Simulation summary

According to PBEsol ΔSCF on r2SCAN+rVV10 geometries, a surface Zr atom (bonded to 6 O, and to O of the adsorbate; 1.3 Å below the adsorbate-free surface's top heavy atom) beside reacted SOCl2 (split into OS (on O and Zr), HCl (with H from the slab, on Zr) and Cl (on Zr)) on hydroxylated monoclinic ZrO2(-111), with 4.5 bridging OH per nm² (coverage 0.75 per nm²) (remark: its lab check passed, but had no case like this; its calibration, in a metal, may not carry over; other products may be lower; less sure for a transition metal in a compound) has a Zr 3d5/2 core ionization energy (relative to the vacuum level of the surface with no adsorbate, calibrated using one experimental peak) of 186.11 eV.